{"compound": "POF", "space_group": "P21, No. 4", "system": "uniaxial [001] strain of +1.2%", "method": "revM06", "computed bandgap energy [eV]": 7.18}
{"compound": "CuCl2", "system": "sheet, -2.4% uniaxial strain in its plane, at right angles to a shortest lattice vector", "method": "r²SCAN+D4", "valence band maximum below the vacuum level [eV]": 7.12}
{"compound": "Cd5TiSc4", "space_group": "P4/mmm, No. 123", "method": "rMS-RPBEl", "computed bandgap energy [eV]": 0.00}
{"compound": "Zr3Hf2N4", "space_group": "P-3m1, No. 164", "system": "at 3 GPa", "method": "PBEsol", "mean atomic volume [Å^3/atom]": 12.7}